Simulation summary

When the transition state of the gas-phase ligand exchange Ti(N(CH3)2)2Cl2 + Al(CH3)3 → Ti(N(CH3)2)2(CH3)Cl + Al(CH3)2Cl (step 1 of 2 on the singlet surface) is calculated with ωB97X-D3(BJ), the length of the Ti–Cl bond that is cleaved in the reaction is 2.52 Å, the Ti–Cl Mayer BO (bond cleaved in the reaction) is 0.59, the length of the Al–C bond that is cleaved in the reaction is 2.06 Å, the Al–C Mayer BO (bond cleaved in the reaction) is 0.68, the Ti-C bond distance (bond that forms during the reaction) is 2.40 Å and the Mayer bond index of the Ti-C bond that the reaction creates is 0.51.

We ran r²SCAN on an In atom (bonded to 6 O; 2.78 Å from the defect) at an O vacancy holding one H (charge -1; as H on metal; the missing O was bonded to 1 In and 3 Zn; nearest metals In at 1.5 Å, Zn at 1.8 Å, Zn at 1.9 Å, Zn at 2.2 Å and In at 3.3 Å) in amorphous In-Zn mixed oxide with a molar In-to-Zn ratio of 1:3 (remark: such values missed their lab check, which had only other elements; a learned potential made the glass; it may ionize in a larger cell; metals trap two of the electrons, and in HSE06 such forms are almost never as stable as charge +1) and found that its ¹¹⁵In quadrupolar coupling constant C_Q is 69 MHz and its asymmetry ηQ of the quadrupole coupling tensor is 0.46.

We ran r²SCAN+rVV10 on rescaled rev-vdW-DF2 geometries on Ir substituting for one Ti atom 1.0 Å beneath the Si-terminated (021) surface of C49-TiSi2 (a < c < b setting) (remark: the same calculation in rev-vdW-DF2 missed its lab check on pure metals; the real surface would probably be partly covered by its own adatoms) and found that its reaction energy ΔE for host + Ir(s) → Ir-substituted host + Ti(s) is 0.46 eV and its E_segr from a like site at 4.5 Å depth to this site (negative if exothermic) is -1.87 eV.

We ran r²SCAN+rVV10 on the band of the antisymmetric Zn-O stretch of O bonded to Hf and two Zn (one mode per cell) at the reacting site after the step O-H* + O-HfCl3* → (O)2HfCl2* + HCl (earlier: HfCl4 binds at O-H and loses Cl as HCl) on a-InGaZnO4 (6.9 OH/nm²) (cell area 1.2 nm²) (remark: one small patch, and a learned potential made the glass; the product may have lower forms) and found that its d_avg of the bonds involved in the stretching mode is 1.961 Å and its Cartesian interatomic force constant along the bond is 5.9 eV/Å².

When atomic I adsorbed on Ru(0001) precovered with 1.3 dmbd per nm² (1.59 nm² cell, dmbd: 2,3-dimethylbutadiene) is calculated with r²SCAN+rVV10//rev-vdW-DF2 (remark: the same calculation in rev-vdW-DF2 missed its lab check on clean surfaces; the clean surface's cell may differ in width), the coverage-induced change in adsorption energy from the clean surface (positive if weaker) is 0.11 eV.

When a complex of aluminum on the zirconium site and tungsten on the hafnium site in hafnium zirconate [Pc, #7] (polar orthorhombic phase, Hf and Zr in alternate (001) planes, charge 0, spin 1/2, about C1 symmetry, nucleus: Hf with 7 O at 2.03 to 2.35 Å, 3.51 Å from the atom with the most spin) is calculated with PBEsol on HSE06 geometries (remark: hardly checked against measurements for such a metal; the isotropic part lacks core polarization), the A_iso(¹⁷⁷Hf) is 18.9 MHz and the ¹⁷⁷Hf anisotropic hyperfine parameter b (A∥ = a + 2b) is 0.84 MHz.

When diffusion of the interstitial N along the (112)[1-10] symmetric tilt grain boundary in θ-CuAl2 is calculated with RPBE (remark: not checked against measurements; some host atoms leave their sites in the lowest form), the segregation energy referenced to the identical defect in bulk CuAl2 (negative values favor segregation) is -0.12 eV.

We ran ωB97M-V/SMD//B3LYP-D4 on the aqueous cleavage of the Si-N bond of Si(NH2)3-NH2 (a cluster model of silicon nitride) by HF2⁻ (6 further explicit waters, etchant at 1 mol/L, associative path) (remark: this method missed its lab check; ωB97M-V's Si-N barriers are far below those from measured etch rates) and found that its gas-phase electronic contribution to ΔG‡ at 25 °C is 39.9 kJ/mol, its continuum solvation contribution to ΔG‡ at 25 °C is 1.7 kJ/mol, its zero-point energy contribution to the Gibbs free energy of activation at 25 °C is -13.9 kJ/mol, its thermal enthalpy term in the activation free energy at 25 °C is 3.7 kJ/mol and its -TΔS term in the Gibbs free energy barrier at 25 °C is -8.7 kJ/mol.

When (3-dimethylaminopropyl)dimethylindium adsorbed on hydroxylated bixbyite In2O3(111), with 3.4 bridging OH per nm² (adsorbed without dissociation, 0.56/nm²) is calculated with r²SCAN+rVV10 (remark: partly dissociated, with a bond stretched by over 18%; electrons probably enter the slab's conduction band, so it's sensitive to the cell and method; a bond of the surface opens), the shortest interfacial In-O bond, adsorbate In to substrate O is 2.23 Å, the shortest interfacial C-O bond, adsorbate C to substrate O is 1.46 Å, the largest-magnitude change in In-C bond length on adsorption (signed) is 1.636 Å, the largest-magnitude change in In-N bond length on adsorption (signed) is 0.540 Å and the maximum change in C–C bond length upon adsorption is -0.011 Å.

We ran DD-r²SCAN on a complex of substitutional gallium and substitutional tin in diamond cubic elemental silicon (total spin moment of 1 μB in the 0 charge state and 0 μB in the -1 charge state) (remark: the pair isn't bound at some charges; the carrier changes its orbital on the way; from an extrapolated curve; such barriers missed their lab check, and real ones can be far lower) and found that its classical activation energy for electron capture at charge 0, from the CC diagram is 0.95 eV, its Marcus barrier height for electron trapping at the defect with charge 0 is 1.47 eV and its Marcus-theory energy barrier to hole capture, initial charge -1 is 0.02 eV.

When an Ag monomer on bare GaAs(110) is calculated with HSE06+D3(BJ)//r²SCAN+rVV10 (remark: the same calculation in r2SCAN+rVV10 missed its lab check on metal adatoms), the E_ads (vs. isolated atom, negative = bound) is -1.744 eV.

When one HF molecule in glassy GeO2 (at one cell's bottleneck, in a ring of 11 Ge and 11 O atoms, centred 2.02 Å from the nearest atom of the undisturbed glass, closest contact H to O 1.41 Å) is calculated with rev-vdW-DF2 on r²SCAN+rVV10 geometries (remark: not checked against measurements; a learned potential made the glass), the ETS − E_gas for permeation (TS: highest point of the easiest path through the glass, gas: free-gas reference state) is 0.41 eV and the migration barrier from the lowest-energy site to the highest saddle point on the most favorable path through the glass is 0.91 eV.

When a Zn atom (bonded to 5 O at 1.97 to 2.23 Å) in amorphous Ga-Zn mixed oxide with a molar Ga-to-Zn ratio of 5:1 (sample 3, generated by quenching, no defect introduced) is calculated with HSE06 on r²SCAN geometries (remark: such values missed their lab check; a learned potential made the glass), the C_Q(⁶⁷Zn) is -11.5 MHz.

We ran HISS on a Ge dangling bond (backed by two Ge and one O) near the interface of HfO2 on Ge(001) (0.4 Å into the Ge from interface 2, the lower (001) face of Ge against HfO2, total charge 0, reaction: Ge-H → bare Ge + H on a nearby anion) (remark: one path at one site in one model; not checked against measurements) and found that its Ea (forward) is 0.32 eV, its Ea,rev is 1.14 eV and its ΔE_rxn is -0.81 eV.

We ran BEEF-vdW on rev-vdW-DF2 geometries on an ordered monolayer of the sulfonic acid C8H18O3S (R-SO3H → RSO3* + H*, R = octyl, H* on a surface anion) on clean (001) surface of monoclinic ZrO2 (remark: not checked against measurements; the surface may rebuild to a lower form; a small difference, which magnifies errors; at one density or more, includes a rearrangement of the surface) and found that its reaction energy ΔEr per molecule inserted into the monolayer (from 2.48 to 3.73 molecules/nm², negative if downhill) is -2.2 eV.

When a shorted capacitor of polar (Pca21) Hf0.5Zr0.5O2 (001) between Nb(001) electrodes (8 cation planes thick, ordered alloy, bcc Nb strained to fit the film, abrupt single-domain model, polarization counted from cubic fluorite) is calculated with PBEsol with a finer k-mesh on r²SCAN+rVV10 geometries (remark: the same calculation in HSE06 missed its lab check), the electron barrier Φe at the interface with negative bound polarization charge is 1.16 eV, the electron barrier height for polarization directed toward the interface is 0.89 eV, the hole injection barrier at the electrode from which the polarization points away is 2.88 eV and the Φp (P pointing toward the interface) is 3.15 eV.

When a Ga atom (bonded to 4 N at 1.94 to 1.96 Å; 3.4 Å from the defect's centre; 1.6 Å into the GaN from the interface at the N face (000-1) of GaN) at interstitial H (charge +1; 2.8 Å into the GaN from the interface at the N face (000-1) of GaN) in a stack of fully strained Al0.25Ga0.75N epilayer on GaN(0001) is calculated with HSE06 ΔSCF (remark: atoms' shifts narrowly missed their lab check; one small model of the interface; the alloy is an ordered stand-in), the EB(Ga 2p, with defect) − EB(Ga 2p, same atom without defect) is 0.37 eV.

When a Zn atom (bonded to 4 O; 2.75 Å from the defect) (the lower in coupling of 2 such) at interstitial H (charge +1; as a hydroxyl; nearest metals In at 2.5 Å, Zn at 2.6 Å, In at 2.6 Å, Zn at 2.7 Å and Zn at 2.8 Å) in amorphous oxide with a metal composition of In:Ga:Zn = 2:1:3 is calculated with r²SCAN (remark: such values missed their lab check; a learned potential made the glass), the C_Q(⁶⁷Zn) is -21.1 MHz and the asymmetry ηQ of the quadrupole coupling tensor is 0.56.

We ran r²SCAN with a full core hole on an O atom (neighbours In at 2.05 Å (which has 5 O), In at 2.06 Å (5 O), In at 2.16 Å (6 O); 2.6 Å from the defect) at an O vacancy (charge +2; the missing O was bonded to 4 In; nearest metals In at 2.3 Å, In at 2.4 Å, In at 2.5 Å, In at 2.8 Å and In at 3.0 Å) in amorphous In-Ga mixed oxide with a molar In-to-Ga ratio of 2:1 (broadening width 1 eV, energies corrected to reproduce the experimental peak in ZnO) (remark: such values missed their lab check; a learned potential made the glass) and found that its X-ray absorption onset E_onset at the O K edge (0.25 Mb criterion) is 531.22 eV, its centre of gravity of the oxygen K-edge X-ray absorption spectrum over 528–548 eV is 538.44 eV, its location of the 1st of 4 maxima in the O K-edge absorption cross-section is 532.4 eV, its O K-edge NEXAFS peak energy (2nd peak out of 4) is 536.1 eV, its energy of the 3rd of 4 peaks in the O K-edge XAS spectrum is 540.8 eV and its O K-edge XANES peak energy (peak 4 of 4) is 545.2 eV.

We ran r²SCAN on Mn migration by the interstitial mechanism in BN [F-43m] (path: the lowest for long-range travel, charge +2) (remark: a change of spin could lower the barrier; a rival form or path lies close; not checked against measurements) and found that its lowest principal value of the elastic dipole difference, saddle point minus orientation-averaged ground state (positive = expansive) is -16.4 eV, its intermediate principal value of the saddle-point elastic dipole tensor relative to the orientation-averaged ground state (positive = expansive) is 9.0 eV and its highest principal value of the activation elastic dipole tensor (saddle point minus orientation-averaged ground state, positive for expansion) is 19.7 eV.

We ran PBEsol on HSE06 geometries on an O vacancy with added N (charge -1; 1.8 Å into the amorphous Al2O3 from the interface; nearest its centre are N at 0.0 Å, Al at 1.8 Å and Al at 1.8 Å) in a stack of amorphous Al2O3 on amorphous InGaZnO4 (remark: atoms' shifts narrowly missed their lab check; one small model of the interface) and found that its defect-induced initial-state O 1s binding-energy shift averaged over 2 atoms 2.9 Å from the defect center (higher-valued of 2 site types at that distance) is -0.39 eV, its initial-state O 1s core-level shift (CLS) in binding energy due to the defect for a single atom at 3.0 Å from its centre (lower in value of 2 inequivalent sites there) is -0.57 eV, its initial-state contribution to the defect-induced O 1s binding-energy shift ΔEB of an individual atom 3.0 Å from the defect center (algebraically higher of 2 distinct shifts at that distance) is -0.35 eV, its initial-state O 1s core-level shift (CLS) in binding energy due to the defect for a single atom at 3.1 Å from its centre (3rd highest in value of 3 inequivalent sites there) is -0.44 eV, its defect-induced ΔEB(O 1s) (initial state, one atom 3.1 Å from the defect center, 2nd highest of 3 distinct values there) is -0.38 eV and its defect-induced chemical shift of the oxygen 1s binding energy (initial state, one atom, highest value among 3 environments at 3.1 Å from the defect centre) is -0.28 eV.

We ran PW6B95-D3(BJ)//ωB97X-D3(BJ) on the gas-phase reaction Al(NH2)Cl2 + NH3 → Al(NH2)2Cl + HCl and found that its reaction enthalpy ΔHr (298 K) is 67.1 kJ/mol.

When the aqueous-phase hydrolysis of the Si-O linkage by water in the SiF3-OSi(OH)3 cluster representing SiO2 (etchant at 1 mol/L, no additional explicit waters, associative path) is calculated with PBE0-D3(BJ)/SMD//B3LYP-D4 (remark: this method missed its lab check), the Gibbs free energy barrier at 25 °C (largest rise from the reactants or any preceding minimum) is 112.3 kJ/mol and the base-10 logarithm of the per-bond Eyring rate (s⁻¹) in neat water at 25 °C is -6.9.

When an ordered monolayer of the carboxylic acid C5H10O2 (R-COOH → RCOO* + ½ H2, R = butyl) on clean Rh(111) single-crystal surface (4.6 × 10¹⁴ molecules/cm², 2 per cell) is calculated with optB88-vdW on rev-vdW-DF2 geometries (remark: not checked against measurements), the per-molecule reaction energy ΔEr (from the uncoated surface and gaseous reactant, ΔEr < 0 favorable) is -1.38 eV.

When antipolar orthorhombic (Pbca) Hf0.5Zr0.5O2 with Gd on 12.5% of the cation sites and compensating vacancies on 3.12% of the O sites (clamped to the polar phase's (001) plane at 0% biaxial strain, in its own lowest orientation, one quasi-random Hf14Zr14Gd4O62 cell) is calculated with GGA-PBEsol (remark: not checked against measurements), the energy relative to the polar o-phase (Pca2_1) film is 0.7 meV per formula unit.

We ran LAK on r²SCAN geometries on an O atom (bonded to 2 Ga; to 1 In and 2 Ga without the defect; 3.69 Å from the defect) at an O vacancy holding one H (charge +1; as H on metal; the missing O was bonded to 2 In and 1 Ga; nearest metals Ga at 1.9 Å, In at 2.7 Å, Ga at 3.0 Å, Ga at 3.2 Å and In at 3.2 Å) in amorphous In-Ga mixed oxide with a molar In-to-Ga ratio of 1:2 (remark: such values missed their lab check; a learned potential made the glass) and found that its ¹⁷O NMR quadrupolar coupling parameter C_Q is 3.92 MHz.

When the NiGa (100) surface [Pm-3m, #221] (Ga atom 1.23 Å below the topmost atom on the Ni-terminated side of a relaxed 17.3 Å thick (1×1) slab, other side Ga-terminated, cleaved between planes 1.44 Å apart) is calculated with r²SCAN (remark: r2SCAN probably overstates the clean faces' magnetism), the outward displacement from the ideal bulk position is 0.05 Å, the displacement parallel to the surface from the ideal bulk site is 0.00 Å, the Bader effective charge Q is 0.35 e and the minimum Ga-Ni distance is 2.379 Å.

We ran harmonic transition-state theory on RPBE//rev-vdW-DF2 on the reaction SiHCl3* → SiHCl2* + Cl* on Ni-terminated δ-Ni2Si(100) (axes b < a < c) precovered with 5.7 CO per nm² (1.05 nm² cell) (remark: the layer rearranges into a higher form than its reference, and a lower one may exist; the saddle has no imaginary mode on a rigid slab; the barrier may be too low, as DFT didn't follow the whole path) and found that its log10(k_rev/s⁻¹) at 300 °C, per site at unit coverages is 1.5.

When the product adduct Sn(N(CH3)2)3(CH3O)···HN(CH3)2 of the gas-phase protolysis of Sn(N(CH3)2)4 by CH3OH (S = 0) is calculated with ωB97X-D3(BJ), the S − ΣS(free reactants) at 298 K, 1 bar is -162.2 J/(mol K) and the Hirshfeld group charge Q of the atoms originating from the first reactant is 0.14 e.

We ran DD-PBE0 on HSE06 geometries on technetium on the silicon site in α-quartz silicon(IV) oxide [P3_221, #154] (charge 0, spin 1/2, about C2 symmetry, nucleus: O with 2 Si at 1.61 Å, 3.95 Å from the atom with the most spin, mean of 2 alike) (remark: the ground state is unsure) and found that its isotropic part of the ¹⁷O hyperfine tensor is -0.38 MHz, its electron–nuclear dipolar coupling constant T for ¹⁷O (A∥ = A_iso + 2T) is -0.32 MHz, its CQ(¹⁷O) is -5.47 MHz and its spin density integrated over the atom's Voronoi cell is 0.001 electrons.

We ran r²SCAN+rVV10 on the reaction La* + 3 F* + 3 Hacnac(g) → La vacancy + La(acnac)3(g) + 3 HF(g) (acnac = 4-iminopent-2-en-2-olate) at a top La atom (originally bonded to 9 F) on LaF3(0001) (1.33 nm² surface cell) (remark: this method missed its lab check on which materials etch) and found that its overall energy of reaction per atom etched is 6.81 eV.

When an O atom (bonded to 2 In and 1 Zn; to 3 In and 1 Zn without the defect; 3.10 Å from the defect) at an O vacancy (charge +2; the missing O was bonded to 3 In; nearest metals In at 2.3 Å, In at 2.7 Å, In at 2.8 Å, Zn at 2.9 Å and Zn at 3.0 Å) in amorphous In-Zn oxide (In:Zn = 2:1) is calculated with r²SCAN (remark: such values missed their lab check; a learned potential made the glass; includes a lasting rearrangement of the glass), the ¹⁷O NMR quadrupolar coupling parameter C_Q is 3.90 MHz and the asymmetry ηQ of the quadrupole coupling tensor is 0.05.